Calculated properties

formula, case, theory, remark, impurity-induced excess boundary resistance (resistance × area) [fΩ m²], specific resistance (resistance × area) [fΩ m²], average electron reflection coefficient [%], conductance per area from the Landauer formula [×10¹⁵ S/m²]
Cl at the symmetric Σ9 (221)[1-10] tilt GB in Cu (fcc), "Cu-site substitution, solute areal density 1.3 nm⁻²", LAK + Landauer transport, the same calculation in r2SCAN missed its lab check on pure metals' clean boundaries; may not be converged, 0.2, 0.453, 34.0, 0.7509
Mg solute at the (10-11)[1-210] STGB in hcp Ru, "Ru-site substitution, solute areal density 1.52 nm⁻²", PBEsol + Landauer transport, the same calculation in r2SCAN missed its lab check on pure metals' clean boundaries; may not be converged, 0.204, 0.487, 44.1, 0.9043
tantalum at a Σ3 (110) twist grain boundary in body-centered cubic molybdenum, "Mo-site substitution, solute areal density 4.75 nm⁻²", PBEsol + Landauer transport, the same calculation in r2SCAN missed its lab check on pure metals' clean boundaries; the solute hardly binds there; the solute's site lies off the boundary plane; may not be converged, 0.102, 0.843, 50.2, 0.5961